bare, unpassivated (001) surface of the C54 polymorph of TiSi2, O atom (bonded to C, and to Ti of the surface) of intact adsorbed hexafluoroacetylacetone (enol), coverage 0.64 per nm² by RPBE ΔSCF on r²SCAN+rVV10 geometries (remark: its lab check passed, but had no case like this; the thin slab distorts; the surface is metastable, as it has a lower form) → EB(O 1s) (EF = 0, calibrated to one experimental line) 531.64 eV
fourth transition state in the aqueous cleavage of the Si-O bond of SiF3-OSiH3 (a cluster model of SiO2) by water (helped by F⁻), 3 further explicit waters, etchant at 1 mol/L, associative path; at this point: Si-F breaks and H transfer by ωB97M-V/SMD//B3LYP-D4 → Wiberg bond order between the central Si and the leaving O 0.62, central Si atomic charge (IAO) 1.96 e, partial charge on the leaving oxygen from intrinsic atomic orbital analysis -1.04 e
bare W(110), reaction [C2H5O]* + MoOCl4 → Cl* + [C2H5O]MoOCl3 at a full inhibitor layer of ethanol (bound by EtOH → C2H5O* + ½ H2; 6.7 per nm²), 1.48 nm² cell, gas at 10 Pa by transition-state theory on optB88-vdW//r²SCAN+rVV10 (remark: not checked against measurements; a lower path may exist; each molecule is taken to wait as the bound ion; other bonds change too; the adsorbed precursor is ionized, so this holds only at about one per cell; with estimated vibrations) → log10 of the net rate per site in s⁻¹ at 250 °C, ignoring competing reactions 1.3, log10 of the net rate per site in s⁻¹ at 400 °C, ignoring competing reactions 4.1, log10 of the net rate per site in s⁻¹ at 550 °C, ignoring competing reactions 4.1
a-SiCN:H (39 at.% H, Si36N22C28H54), reaction Si-C + HCl → Si-Cl + H-C of one molecule with one Si-C bond, lowest found in a search over such bonds by r²SCAN+rVV10 (remark: this method missed its lab check on reaction energies; the glass is a bond-switching model) → ΔrE relative to the infinitely separated molecule and glass, negative if exoergic -2.14 eV
Ir 5-atom cluster on α-cristobalite SiO2(101) with 4.9 F per square nanometre, lowest form found, unreacted with the surface by rev-vdW-DF2 (remark: the same calculation in r2SCAN+rVV10 missed its lab check; rests on an intact structure that is metastable against reacting with the surface) → fragmentation energy, N → 3 + 2 atoms, both fragments adsorbed 5.12 eV
underdense amorphous InGaZnO4 of density 5.53 g/cm³, Ga atom (bonded to 4 O; to 5 O without the defect; 2.31 Å from the defect) at an O vacancy (charge 0; the missing O was bonded to 2 Ga and 3 Zn; nearest metals Zn at 1.7 Å, Ga at 1.7 Å, Ga at 2.3 Å, Zn at 2.4 Å and Zn at 2.5 Å) by r2SCAN (remark: such values missed their lab check; a learned potential made the glass) → C_Q(⁷¹Ga) -19.5 MHz, quadrupole asymmetry parameter η 0.84
Hf,C-codoped wurtzite Al0.75Sc0.25N with 2.08% of the cation sites occupied by Hf and 2.08% of the anion sites by C, stress-free, one quasi-random Al35Sc12HfCN47 cell by LDA → c-axis longitudinal acoustic velocity with piezoelectric stiffening 8.71 km/s
SiIN(CH3)2(ads) → SiN(CH3)2(ads) + I(ads) on hexagonal MoSi2(10-11) (Si termination) by harmonic transition-state theory on RPBE//rev-vdW-DF2 (remark: the saddle has no imaginary mode on a rigid slab) → lg(k_fwd/s⁻¹) at 200 °C 9.7, lg(k_fwd/s⁻¹) at 300 °C 10.3, lg(k_fwd/s⁻¹) at 400 °C 10.7
MoS2 monolayer on a polar CuGaP2Se6 monolayer, 2×2 on 1×1 cells, the polar layer strained to fit, the polar layer's dipole away from MoS2, which lies on its side without the Cu by HSE06 on r²SCAN+rVV10 geometries (remark: not checked against measurements) → valence band maximum relative to the vacuum above (at Γ in the supercell's folded zone) -6.360 eV, contribution of layer 1 from the bottom to the valence band maximum 5 %, contribution of layer 2 from the bottom to the valence band maximum 95 %, CBM at Γ of the folded supercell Brillouin zone, referenced to the top vacuum level -4.527 eV, layer-projected weight of the conduction band minimum (CBM) on layer 1 from the bottom 98 %, layer-projected weight of the conduction band minimum (CBM) on layer 2 from the bottom 2 %
HNMe2 adsorbed on bare CoSi2(111), ending in a Si-Co-Si trilayer, coverage 0.91 per nm², intact by rev-vdW-DF2 (remark: not checked against measurements) → E_slab+ads − E_slab − E_ads,free -1.32 eV
RhH(PF3)4(ads) → RhH(PF3)3(ads) + PF3(ads) on Rh(111) by harmonic transition-state theory on rev-vdW-DF2 (remark: this method missed its lab check on barriers; an adsorbed state has a lower form, perhaps behind a barrier; no saddle was found on the path) → lg(k_fwd/s⁻¹) at 200 °C 13.0, lg(k_fwd/s⁻¹) at 300 °C 13.1, lg(k_fwd/s⁻¹) at 400 °C 13.1
atomistic model 2 of SiO2 on the (001) surface of silicon, added N atom (bonded to 2 H at 1.00 to 1.01 Å and 1 Si at 1.72 Å; 0.4 Å into the amorphous SiO2 from the interface) at a regular Si-Si bond with added H and NH2 (charge 0; 0.4 Å into the Si from the interface) in a stack by HSE06 (remark: one small model of the interface) → q_IAO(N) in the ground state -0.92 e
the gas-phase reaction Si(nPr)Cl3 → SiCl3 + nPr by CCSD(T)//PBE0-D3(BJ) → BDE at 298 K 383.4 kJ/mol
CH4 adsorbate on the Si termination of HfSi(210) (axis convention b < c < a) by optB88-vdW//rev-vdW-DF2 (remark: the same calculation in rev-vdW-DF2 missed its lab check) → chemisorption or physisorption energy (negative if bound) -0.32 eV
monoclinic YAl3N4 (Cm, No. 8), Ni atom occupying an Y lattice site (NiY), an ordered alloy by HSE06 (remark: less sure for a partly filled d or f shell; the host's gap may be too narrow; this method missed its lab check) → (0/+) thermodynamic transition level above the valence band edge 0.54 eV, (0/+) thermodynamic transition level below the conduction band edge 3.20 eV, (-/0) thermodynamic transition level above the valence band edge 1.83 eV, (-/0) thermodynamic transition level below the conduction band edge 1.91 eV
bare Mo(110) slab, Cl atom (in Cl4Mo; bonded to Mo, and to Mo of the surface; one of 2 alike) of the adsorbed product of the step MoCl5 → MoCl4* + Cl*, coverage 0.89 per nm² by RPBE ΔSCF on r²SCAN+rVV10 geometries (remark: its lab check passed, but had no case like this; the product may have lower forms) → EB(Cl 2p3/2) (EF = 0, calibrated to one experimental line) 198.92 eV
a free-standing (001) film of 6 cation layers cut from polar orthorhombic (Pca21) ZrO2, polar axis c, 1×2 cell, with 2 × (OH⁻ added on the positive face and H⁺ added on the negative face), doped with 1 Sr for Zr and 1 O vacancy per 53 Å² cell, dopants in the middle layers by one-shot HSE06 on r²SCAN+rVV10 orbitals and geometries (remark: not checked against measurements; sensitive to the arrangement of H; the k-mesh can miss a band edge) → ionisation potential at the positive polar surface 7.27 eV, ionization potential of the negatively polarized surface 7.76 eV, electron affinity E_vac − EC on the side with positive bound polarization charge 2.14 eV, electron affinity χ of the negatively poled surface 2.63 eV, calculated band-gap energy (counting any surface states) 5.13 eV
a free neutral Ge atom, lowest spin-unrestricted state found by scalar-relativistic r²SCAN → net number of unpaired spins 2, highest occupied orbital energy -4.69 eV
amorphous-phase In2O3, reaction In-O + H2O → In-OH + H-O of one molecule with one In-O bond, at the bond with the lowest transition state found by PBE0-D3(BJ) on r²SCAN+rVV10 geometries (remark: barely checked against measurements; a learned potential made the glass; probably about 0.2 eV too low, to judge by coupled cluster on molecules; the search is unsure in glasses with a metal; the molecule may have easier ways to react; the attacked bond doesn't fully break) → Ea (from the molecule's lowest state next to the bond) 0.54 eV
beta-ZrSi (Cmcm, No. 63) by PBEsol (remark: not checked against measurements) → resistivity–mean free path product for transport along a, constant-λ approximation 25.3 ×10⁻¹⁶ Ω m², product of bulk resistivity and electron mean free path for current along b, with constant mean free path 22.7 ×10⁻¹⁶ Ω m², ρ₀λ product along c (constant mean free path approximation) 20.7 ×10⁻¹⁶ Ω m², directionally averaged resistivity–mean free path product, constant-λ approximation 22.7 ×10⁻¹⁶ Ω m²
amorphous Al2O3 with 7.2 OH per nm², reaction MoOF4 → MoOF3* + F* (with one of the surface's OH pulled off it and onto the Mo), 1.11 nm² cell by HSE06-D3(BJ)//r²SCAN+rVV10 (remark: not checked against measurements; one patch of a glass that a learned potential made; the slab has a lower form) → ΔEr for forming the adsorbed products from the non-interacting reactants -2.13 eV
monoclinic HfO2, Ag atom occupying a Hf lattice site (AgHf), net spin 1 μB at charge -2 and 0 μB at charge -3 by r2SCAN (remark: such values missed their lab check) → luminescence band width at 0 K for capture of an electron by the defect with charge -2 0.46 eV
substitutional N at the O site in a-InGaZnO with In:Ga:Zn = 2:1:3, mean over sites by r2SCAN (remark: a learned potential made the glass; not checked against measurements, and a related check on crystals missed) → (-/+) thermodynamic transition level above the valence band edge 0.68 eV
gaseous PdO2, name: palladium dioxide by B2GP-PLYP-D3(BJ)//ωB97X-D3(BJ) (remark: not checked against measurements; a ground state's spin is unsure; not a one-electron transition, so may not be a spectrum's first strong band) → VEA 3.03 eV
wurtzite GaN (P63mc, No. 186), vacant N site (VN), net spin 0 μB at charge +1 and 1 μB at charge 0 by HISS → offset ΔQ of the potential energy curve minima for charge states +1 and 0 3.00 amu^½ Å, maximum atomic displacement between charge states +1 and 0 0.17 Å
F-adsorbed Cu(110) (θ = 11.2 F/nm², initially adsorbate-free surface), 0.72 nm² cell by r²SCAN+rVV10 (remark: a rebuilt layer, which a real surface needn't reach) → mean net atomic charge (Bader) before modification, surface Cu that gains 1 added F neighbours -0.01 e, average Bader charge on surface Cu atoms with 1 added F, after surface modification 0.20 e, pre-modification average Cu–Cu back-bond distance (bonds that remain unbroken) at surface Cu sites that bind 1 added F 2.516 Å, mean interatomic distance along intact Cu–Cu back bonds in the modified surface, for surface Cu binding 1 added F 2.522 Å
protolytic elimination of HCl from RhCl3 + N2H4 to form Rh(NH2NH)Cl2 in the gas phase by transition-state theory with Eckart tunneling on ωB97M-V//ωB97X-D3(BJ) (remark: this method missed its lab check on rates; in ωB97M-V at 300 °C it's limited by collisions, so only an upper bound; a ground state's spin is unsure; overstated, as the saddle lies below the reactants) → log10(k∞/cm³ molecule⁻¹ s⁻¹) at 100 °C -9.4, log10(k∞/cm³ molecule⁻¹ s⁻¹) at 200 °C -9.3, log10(k∞/cm³ molecule⁻¹ s⁻¹) at 300 °C -9.3, log10(k∞/cm³ molecule⁻¹ s⁻¹) at 400 °C -9.2
an In dangling bond (backed by two As and one O) near the interface of HfO2 on In-terminated InAs(001), 0.3 Å into the InAs from interface 1, the upper cation-terminated (001) face of InAs against HfO2, total charge +1, reaction: In-H + H on an anion → bare In + H2 by HSE06 + transition-state theory with a kT/h prefactor (remark: one path at one site in one model; an end point may not be fully relaxed; not checked against measurements) → log10(kf/s⁻¹) with zero-point energy correction at 125 °C 3.7, log10(kf/s⁻¹) with zero-point energy correction at 400 °C 7.7
bilayer of α-In2Se3 (fourfold side up) on α-In2Se3 (fourfold side down) with its upper layer shifted 1/6 of the cell's long diagonal from AbBcA AcBbA stacking, at +2% biaxial strain, sites lettered from the bottom, anions in capitals, AbBcA BaCcB is at 1/3 by r²SCAN+rVV10 (remark: not checked against measurements) → relative stacking energy (AbBcA BaCcB set to zero) 66.19 meV per unit cell, interlayer distance between facing atomic planes 3.379 Å, change in electrostatic potential from the bottom vacuum to the top vacuum 17.9 mV
clean Si(001)-2×1, band of the antisymmetric deformation of GeH3 bonded to Si (2 modes per cell) at the reacting site after the step GeH4(g) → GeH3* + H* (at the two atoms of one dimer (bare Si and bare Si)), 2.4 nm² cell by PBEsol (remark: the product may have lower forms) → intensity-weighted band center in the harmonic approximation 843 cm-1
5-layer stack of GaSe in AbbA BccB AbbA BccB AbbA stacking, sites lettered from the bottom, anions in capitals by LDA (remark: not checked against measurements; the LDA lacks long-range dispersion) → interlayer binding energy per unit area per interface 8.88 meV/Å^2
gaseous GeCl3(iPr-amd), iPr-amd: N,N'-diisopropylacetamidinato by PBE0-D3(BJ) → shortest centre–ligand Ge–Cl bond length 2.156 Å, maximum Ge-Cl distance between the central atom and its ligands 2.207 Å, shortest centre–ligand Ge–N bond length 1.910 Å, maximum Ge-N distance between the central atom and its ligands 2.084 Å, IAO atomic charge at the Ge center 1.10 e, Bader partial charge on the Ge centre 2.08 e